DFT results

formula, symmetry, method, remark, E_f [eV per atom]
K2Ag2ZrS4, No. 21, DFT-LDA, doubtful: it includes the strain energy of another functional's geometry, -1.08